First-principles data

Q: What does DFT-r2SCAN give for the (001) Si17O6N14 surface (P21)?
A: The E_vac − E_VBM is 5.5 eV.

Q: What does DFT-r2SCAN give for a (110)-oriented surface of BiAuO3 (bismuth gold oxide) (Pbcm)?
A: The E_vac − E_VBM is 5.1 eV.

Q: What does DFT-r2SCAN give for the (0001) LaSiTe3 surface (R-3)?
A: The E_vac − E_VBM is 6.2 eV.

Q: What does DFT-r2SCAN give for the (010) surface of Sr2HfTiO6 (Pc)?
A: The E_vac − E_VBM is 6.4 eV.

Q: What does r2SCAN+rVV10 give for the (100) niobium oxyphosphate surface (P212121)?
A: The E_vac − E_VBM is 9.2 eV.

Task: estimate the DFT-r2SCAN result for the (10-12) strontium peroxide surface (P3121).
Answer: E_vac − E_VBM 3.7 eV

Task: estimate the DFT-r2SCAN result for a (110)-oriented surface of rooseveltite (bismuth arsenate).
Answer: E_vac − E_VBM 7.6 eV

Task: estimate the DFT-r2SCAN result for the (01-15) sodium lanthanum titanate surface (R32).
Answer: E_vac − E_VBM 6.4 eV